formula; space group; system; method; result
Mo3Ag; P2/m; +3% uniaxial strain along [100]; DFT-LDA; "a 5.445 Å; unit-cell parameter b 4.292 Å; lattice parameter c 5.468 Å; calculated density 10.73 g cm⁻³; average nearest-neighbor distance ⟨dNN⟩ 2.613 Å; d_min(Mo–first shell) 2.546 Å"
Ba3CaV2O9; P63/mmc; -; PBE+U; "a 5.882 Å; lattice parameter c 14.64 Å"